r2SCAN+rVV10 + harmonic transition-state theory on rescaled r2SCAN geometries and vibrations predicts that F migration by the interstitial mechanism in TaN (P-62m) (on the way F takes a site of N and pushes that atom out, in the fastest direction, along [001], under 1 bar of F2, as if the solution stayed dilute and no compound formed) (remark: not checked against measurements; a lower path may have been missed; beyond the dilute limit, so only a formal value) has a log₁₀ of the permeability Φ (atoms m⁻¹ s⁻¹) at 100 °C of -27.4, a log₁₀ of the permeability Φ (atoms m⁻¹ s⁻¹) at 400 °C of -7.2 and a log₁₀ of the permeability Φ (atoms m⁻¹ s⁻¹) at 800 °C of 2.3. r2SCAN + harmonic transition-state theory predicts that migration of the Cl interstitial in TiSi₂ (No. 70) (HCl and H₂ both at 1 bar, dilute solution assumed and compound formation excluded, fastest-direction component, along [001] with a the short axis and c the long axis, host Si pushed off its site and replaced by Cl in the equilibrium geometry) (remark: not checked against measurements) has a log₁₀ of the permeability Φ (atoms m⁻¹ s⁻¹) at 100 °C of -59.4, a log₁₀ of the permeability Φ (atoms m⁻¹ s⁻¹) at 400 °C of -25.5 and a log₁₀ of the permeability Φ (atoms m⁻¹ s⁻¹) at 800 °C of -9.7.